amorphous Ga-Zn oxide (Ga:Zn = 1:1), O atom (bonded to 2 Ga and 2 Zn; 3.00 Å from the defect) at an O vacancy (charge 0; the missing O was bonded to 2 Ga and 1 Zn; nearest metals Zn at 1.4 Å, Ga at 1.7 Å, Ga at 3.0 Å, Ga at 3.1 Å and Ga at 3.4 Å)
functional: HSE06 on r2SCAN geometries
remark: such values missed their lab check; a learned potential made the glass
¹⁷O quadrupolar coupling constant C_Q: 2.84 MHz

amorphous In-Ga mixed oxide with a molar In-to-Ga ratio of 1:2, O atom (bonded to 1 In and 2 Ga; 3.53 Å from the defect) at interstitial H (charge -1; as H on metal; nearest metals Ga at 1.8 Å, In at 2.1 Å, In at 2.4 Å, In at 3.3 Å and Ga at 3.5 Å)
functional: HSE06 on r2SCAN geometries
remark: such values missed their lab check; a learned potential made the glass; usually not the lowest form at this charge; includes a lasting rearrangement of the glass
¹⁷O quadrupolar coupling constant C_Q: 5.48 MHz

a-In–Ga–Zn–O with cation ratio In:Ga:Zn = 2:3:1, O atom (bonded to 1 In and 2 Ga; 3.41 Å from the defect) at interstitial H (charge +1; as a hydroxyl; nearest metals Ga at 2.6 Å, In at 2.7 Å, In at 2.7 Å, Zn at 3.2 Å and Ga at 3.2 Å)
functional: HSE06 on r2SCAN geometries
remark: such values missed their lab check; a learned potential made the glass; includes a lasting rearrangement of the glass
¹⁷O quadrupolar coupling constant C_Q: 4.96 MHz

amorphous In-Zn mixed oxide with a molar In-to-Zn ratio of 5:1, O atom (bonded to 4 In; 2.95 Å from the defect) at an O vacancy holding one H (charge +1; as H on metal; the missing O was bonded to 2 In and 1 Zn; nearest metals Zn at 1.9 Å, In at 2.2 Å, In at 2.5 Å, Zn at 3.2 Å and In at 3.2 Å)
functional: HSE06 on r2SCAN geometries
remark: such values missed their lab check; a learned potential made the glass
¹⁷O quadrupolar coupling constant C_Q: 3.59 MHz

a-In–Ga–Zn–O with cation ratio In:Ga:Zn = 4:1:1, O atom (bonded to 2 In and 1 Ga; 3.68 Å from the defect) at interstitial H (charge -1; as a hydroxyl; nearest metals Zn at 2.4 Å, In at 2.6 Å, In at 2.7 Å, In at 3.0 Å and In at 3.3 Å)
functional: LAK on r2SCAN geometries
remark: such values missed their lab check; a learned potential made the glass; metals trap two of the electrons, and in HSE06 such forms are almost never as stable as charge +1; includes a lasting rearrangement of the glass
¹⁷O quadrupolar coupling constant C_Q: 3.99 MHz

amorphous Ga-Zn mixed oxide with a molar Ga-to-Zn ratio of 1:2, O atom (bonded to 1 Ga and 3 Zn at 1.87 to 2.13 Å) (the lower in coupling of 2 such), quenched structure 7, no defects
functional: r2SCAN with semicore states
remark: such values missed their lab check; a learned potential made the glass
¹⁷O quadrupolar coupling constant C_Q: -3.16 MHz

a-In–Ga–Zn–O with cation ratio In:Ga:Zn = 2:1:3, O atom (bonded to 3 In and 1 Zn at 2.02 to 2.23 Å), quenched structure 7, no defects
functional: r2SCAN with semicore states
remark: such values missed their lab check; a learned potential made the glass
¹⁷O quadrupolar coupling constant C_Q: 2.12 MHz

amorphous In-Zn mixed oxide with a molar In-to-Zn ratio of 2:1, O atom (bonded to 4 In and 1 Zn; to 3 In and 1 Zn without the defect; 2.93 Å from the defect) at interstitial H (charge -1; as H on metal; nearest metals In at 1.8 Å, In at 1.9 Å, In at 3.0 Å, In at 3.4 Å and Zn at 3.7 Å)
functional: LAK on r2SCAN geometries
remark: such values missed their lab check; a learned potential made the glass; usually not the lowest form at this charge; includes a lasting rearrangement of the glass
¹⁷O quadrupolar coupling constant C_Q: 2.46 MHz